Computed values

[RPBE//rev-vdW-DF2] the reaction CH3CH(CH3)OH* → CH3CH(CH3)O* + H* on Ir(111) precovered with 2.9 CH2CHCH2 per nm², 1.03 nm² cell (remark: any barrier to entering the layer is left out): saddle-point energy with respect to the gaseous reactant = 1.59 eV
[RPBE//rev-vdW-DF2] reaction MoH2Cp2* → MoHCp2* + H* on Mo(110) precovered with 11.4 H per nm², slab area 1.75 × 10⁻¹⁴ cm² per cell: saddle-point energy with respect to the gaseous reactant = -1.08 eV, change in transition-state energy from the clean surface, with both energies relative to the gas = 1.11 eV
[r²SCAN+rVV10//rev-vdW-DF2] HCOOH* → CHOH* + O* on acac-precovered Ru(10-15) (1.8 acac/nm²), 1.69 nm² cell, acac: acetylacetonate (remark: the same calculation in rev-vdW-DF2 missed its lab check on clean surfaces' barriers; the barrier may be far too high, as the path may not begin at the reactant's lowest pose; the barrier may be too low, as DFT didn't follow the whole path; any barrier to entering the layer is left out): saddle-point energy with respect to the gaseous reactant = -1.01 eV
[r²SCAN+rVV10//rev-vdW-DF2] reaction Rh(C2H4)2(acac)* → Rh(CH3C(O)CHC(CH2)O)(C2H4)2* + H* on Rh(111) precovered with 5.7 NH per nm², 1.57 nm² cell, acac: acetylacetonate (remark: the same calculation in rev-vdW-DF2 missed its lab check on clean surfaces' barriers; the barrier may be far too high, as the path may not begin at the reactant's lowest pose; any barrier to entering the layer is left out; the slab's lower magnetic state isn't used): saddle-point energy with respect to the gaseous reactant = -0.71 eV
[rev-vdW-DF2] dissociation of adsorbed SiH3N(CH3)2 into adsorbed N(CH3)2 and SiH3 on the Si-terminated (112) surface of tetragonal MoSi2 carrying 14.5 F atoms per nm², slab area 1.24 × 10⁻¹⁴ cm² per cell (remark: this method missed its lab check on clean surfaces' barriers; the layer has a lower arrangement that the search missed; the barrier may be too high, as the path starts above the reactants' lowest state; the surface itself rearranges; the layer rearranges into a higher form than its reference, and a lower one may exist; may include a further rebuilding of the surface): saddle-point energy with respect to the gaseous reactant = 2.04 eV, change in transition-state energy from the clean surface, with both energies relative to the gas = 2.88 eV